Calculated properties

an extra Al atom in amorphous CaMgSi2O6 (charge +3, mean over cells) was studied in DD-PBE0 on r2SCAN geometries (remark: not checked against measurements; a learned potential made the glass; a lower path may be missing), where its barrier to migrate 10 Å from its lowest site equals 4.12 eV.
an added Cu atom in a-InGaZnO4 (charge +2, mean over cells) was studied in PBEsol on r2SCAN geometries (remark: not checked against measurements; a learned potential made the glass; a saddle is unconfirmed), where its barrier to migrate 10 Å from its lowest site equals 1.98 eV.
Within HSE06 on r2SCAN geometries, an extra Li atom in amorphous SiO2 of ordinary density, built by bond switching (charge +1, mean over cells) (remark: not checked against measurements; the glass is a bond-switching model) is found to have a barrier to migrate 10 Å from its lowest site of 0.64 eV.
an interstitial Co atom in amorphous hydrogenated silicon nitride, a-SiN:H, containing 20 at.% H (charge +1, mean over cells) was studied in DD-PBE0 on r2SCAN geometries (remark: not checked against measurements; the glass is a bond-switching model), where its barrier to migrate 10 Å from its lowest site equals 1.44 eV.
an interstitial Li atom in a-SiO2 with an OH:Si ratio of 1:6 (charge +1, mean over cells) was studied in r²SCAN (remark: not checked against measurements; the glass is a bond-switching model), where its barrier to migrate 10 Å from its lowest site equals 0.78 eV.
an interstitial Mg impurity in hydrogenated silicon carbonitride dielectric (amorphous SiCN:H, [H] = 39 at.%) (charge 0, mean over cells) was studied in PBEsol on r2SCAN geometries (remark: not checked against measurements; the glass is a bond-switching model; a lower path may be missing), where its barrier to migrate 10 Å from its lowest site equals 2.42 eV.
an added Al atom in a-Si4O5N2 (charge 0, mean over cells) was studied in PBEsol on r2SCAN geometries (remark: not checked against measurements; a learned potential made the glass; charge or spin leaves the guest in some cells; a lower path may be missing), where its barrier to migrate 10 Å from its lowest site equals 3.24 eV.
an extra La atom in amorphous SiBCN with 8% H (charge +1, mean over cells) was studied in r²SCAN (remark: not checked against measurements; the glass is a bond-switching model; the guest binds to a flaw of the glass in some cells; a lower path may be missing), where its barrier to migrate 10 Å from its lowest site equals 3.32 eV.